crystal	case	functional	remark	result
α-cristobalite SiO2(101) with 4.9 NH2 per nm²	band of the C-H stretch of CH3 bonded to N (the lower in wavenumber of 2 such; one mode per cell) at the reacting site after the step N-H* + Hf(NEtMe)4 → N-Hf(NEtMe)3* + HNEtMe, 1.6 nm² cell	PBEsol	one of several forms of this termination; the product may have lower forms	mean length of the stretching bonds 1.115 Å
amorphous Al2O3 with 7.2 OH per nm²	band of the O-H stretch of OH bonded to two Al (the 3rd highest in wavenumber of 3 such; one mode per cell), 1.1 nm² cell	PBEsol	one small patch, and a learned potential made the glass	mean length of the stretching bonds 0.995 Å
otherwise H-terminated Si(001)-2×1	band of the Ge-Cl stretch of Cl bonded to Ge (one mode per cell) at the reacting site after the step SiH3Cl(g) → SiH3* + Cl* (at neighbouring atoms of two dimers in one row (bare Ge and bare Ge)), 2.4 nm² supercell	r2SCAN+rVV10	the product may have lower forms	mean length of the stretching bonds 2.201 Å; Cartesian force constant between the bond's two atoms (along the bond) 10.7 eV/Å²
β-Si₃N₄(0001) with 6.0 NH₂/nm² and 6.0 NH/nm²	band of the Si-N stretch of NH2 bonded to Si (mixed with the motion of the slab's own bonds; 2 modes per cell) at the reacting site before the step N-H* + SiMe2(NMe2)2 → N-SiMe2(NMe2)* + HNMe2, 1.5 nm² supercell	r2SCAN+rVV10	-	mean length of the stretching bonds 1.728 Å; Cartesian force constant between the bond's two atoms (along the bond) 20.2 eV/Å²; share of the named motion in the band 69 %
bare Ge(001)-2×1	band of the antisymmetric Si-H stretch of SiH2 bonded to Ge and Si (one mode per cell) at the reacting site after the step Si2H6(g) → Si2H5* + H* (at neighbouring atoms of two dimers in one row (bare Ge and bare Ge)), 2.6 nm² supercell	PBEsol	the product may have lower forms	mean length of the stretching bonds 1.501 Å
AlN(101̄0) with NH₂ and H coadsorbed one per site on all first-layer Al and N atoms respectively	band of the antisymmetric N-H stretch of NH2 bonded to Al and Hf (one mode per cell) at the reacting site after the step N-H* + HfCl4 → N-HfCl3* + HCl, 0.9 nm² supercell	HSE06-D3(BJ)	the product may have lower forms	mean length of the stretching bonds 1.017 Å